DFT results

We ran DFT-PBEsol on Sr2CoN2O8 (space group C2/m, no. 12) (at a pressure of 8 GPa) and found that its cell volume per atom is 12 Å3/atom.
We ran MACE-MPA-0 (machine-learned potential) on Ca3In2O6 (space group I4/mmm, no. 139) and found that its cell volume per atom is 15 Å3/atom.
We ran rVV10 on C8H6Se2 (space group P2_1/c, no. 14) and found that its cell volume per atom is 12 Å3/atom.
When Lu4CTe3 (space group Cmmm) is calculated with SevenNet-0 (machine-learned potential), the cell volume per atom is 24 Å3/atom.
When La2PdAs2 (space group P6_3/mmc, no. 194) (at a pressure of 1 GPa) is calculated with DFT-r2SCAN, the cell volume per atom is 25 Å3/atom.
We ran DFT-r2SCAN on Al3Sb2Se (space group Immm) and found that its cell volume per atom is 22 Å3/atom.
When WMo2Ni (space group P4/mmm, no. 123) is calculated with r2SCAN-L, the cell volume per atom is 15 Å3/atom.
We ran DFT-r2SCAN on Y2Ga2Se (space group R-3m, no. 166) and found that its cell volume per atom is 22 Å3/atom.